Calculated properties

Sc6In2N (space group Fm-3m), neutral H interstitial, 36-atom cell by PBEsol → D(E) averaged from about 0.4 eV below to about 0.4 eV above E<sub>F</sub> 0.884 states/eV per atom
alpha-EuB<sub>3</sub>O<sub>6</sub>, point defect V<sub>O</sub><sup>0</sup> (site 2 of 3), cell size N<sub>atoms</sub> = 40 by r2SCAN → D(E) averaged from about 0.4 eV below to about 0.4 eV above E<sub>F</sub> 0.239 states/eV per atom, spin polarization around the Fermi energy 100 %, total spin magnetic moment of the cell 26 μ_B, largest local magnetic moment (spin contribution) 6.257 μ_B
L12 TaCo<sub>3</sub>, point defect Ag<sub>Co</sub>, 1-in-24 replacement by PBEsol → D(E) averaged from about 0.4 eV below to about 0.4 eV above E<sub>F</sub> 1.047 states/eV per atom
Rb<sub>2</sub>NaHgF<sub>6</sub> (space group #225), point defect O<sub>F</sub>, 1-in-24 replacement by r2SCAN+SOC (remark: doubtful: the cells may differ in a second way, such as a distortion that only some of them made, so their differences needn't come from the stated change) → D(E) averaged from about 0.4 eV below to about 0.4 eV above E<sub>F</sub> 0.483 states/eV per atom
HfZr2Ti4N7 (space group R3m), Pb substituting for Ti (site 1 of 4), 25% Pb by HSE06 → D(E) averaged from about 0.4 eV below to about 0.4 eV above E<sub>F</sub> 0.207 states/eV per atom
Hf<sub>3</sub>Zr<sub>3</sub>VBi<sub>2</sub> (space group #157), point defect Zr<sub>Bi</sub><sup>0</sup>, cell size N<sub>atoms</sub> = 27 by HSEsol (remark: doubtful: the average over energy may be far from the value at the Fermi level itself, and can even change the other way) → D(E) averaged from about 0.4 eV below to about 0.4 eV above E<sub>F</sub> 0.659 states/eV per atom
PtAu<sub>2</sub>Sn<sub>3</sub> (space group #167) by r2SCAN+SOC → D(E) averaged from about 0.4 eV below to about 0.4 eV above E<sub>F</sub> 0.353 states/eV per atom
SnSi5C2Ge4 (space group P3m1), neutral Ge vacancy (site 3 of 4), 36-atom cell by PBEsol → D(E) averaged from about 0.4 eV below to about 0.4 eV above E<sub>F</sub> 0.191 states/eV per atom
TaTiCo<sub>4</sub>Al<sub>10</sub> (space group #12) by r2SCAN → D(E) averaged from about 0.4 eV below to about 0.4 eV above E<sub>F</sub> 0.543 states/eV per atom
Pd9NiSn2 (space group P4/mmm), Al substituting for Sn, 1 in 4 by PBEsol (remark: doubtful) → D(E) averaged from about 0.4 eV below to about 0.4 eV above E<sub>F</sub> 0.978 states/eV per atom, largest local magnetic moment (spin contribution) 0.686 μ_B, spin polarization around the Fermi energy -8.44 %
Ba2NiSbO6 (space group Fm-3m), Si substituting for Sb, 1 in 4 by HSE06 → D(E) averaged from about 0.4 eV below to about 0.4 eV above E<sub>F</sub> 0.136 states/eV per atom
Y<sub>3</sub>AuAl<sub>3</sub>Si<sub>2</sub> (space group #157) by TM → D(E) averaged from about 0.4 eV below to about 0.4 eV above E<sub>F</sub> 0.447 states/eV per atom
Ti<sub>6</sub>Ir<sub>5</sub> (space group #65) by OFR2 → D(E) averaged from about 0.4 eV below to about 0.4 eV above E<sub>F</sub> 0.878 states/eV per atom
A15 Nb3Al (space group Pm-3n), Au substituting for Al, 1 in 8 by TM → D(E) averaged from about 0.4 eV below to about 0.4 eV above E<sub>F</sub> 1.201 states/eV per atom
Hf<sub>4</sub>TaSe<sub>10</sub> (space group #2) by vdW-DF-cx → D(E) averaged from about 0.4 eV below to about 0.4 eV above E<sub>F</sub> 0.282 states/eV per atom
1T-PtSe<sub>2</sub> (space group #164), point defect Ge<sub>Pt</sub>, 1-in-9 replacement by HSE06+D3(BJ) (remark: doubtful: it relaxed to a cell whose proportions differ from the given one's by over 8%) → D(E) averaged from about 0.4 eV below to about 0.4 eV above E<sub>F</sub> 0.156 states/eV per atom
W3B2 (space group P4/mbm), neutral W vacancy (4-fold site), 30-atom cell by HISS → D(E) averaged from about 0.4 eV below to about 0.4 eV above E<sub>F</sub> 0.302 states/eV per atom
Ti<sub>3</sub>Ag<sub>3</sub>S<sub>8</sub> (space group #166) by LDA → D(E) averaged from about 0.4 eV below to about 0.4 eV above E<sub>F</sub> 0.374 states/eV per atom
Sc<sub>4</sub>B<sub>7</sub>C (space group #191), long dopant–dopant distance by r2SCAN → D(E) averaged from about 0.4 eV below to about 0.4 eV above E<sub>F</sub> 0.262 states/eV per atom, pairwise interaction energy ΔE<sub>int</sub> (positive = repulsive) -0.080 eV
kotulskite (PdTe) (space group #194) by HSE06 → D(E) averaged from about 0.4 eV below to about 0.4 eV above E<sub>F</sub> 0.408 states/eV per atom
Pd3AgCu3AuIn4 (space group P3m1) by PBEsol → D(E) averaged from about 0.4 eV below to about 0.4 eV above E<sub>F</sub> 0.325 states/eV per atom
ScRh<sub>4</sub>Ga<sub>3</sub> (space group #47), point defect V<sub>Ga</sub><sup>0</sup> (next to 6 Ga and 8 Rh), cell size N<sub>atoms</sub> = 32 by r2SCAN → D(E) averaged from about 0.4 eV below to about 0.4 eV above E<sub>F</sub> 0.270 states/eV per atom
Ag, point defect Ir<sub>Ag</sub>, 1-in-27 replacement by OFR2 (remark: doubtful) → D(E) averaged from about 0.4 eV below to about 0.4 eV above E<sub>F</sub> 0.269 states/eV per atom
BaIrPtGa<sub>2</sub> (space group #129) by LDA → D(E) averaged from about 0.4 eV below to about 0.4 eV above E<sub>F</sub> 0.451 states/eV per atom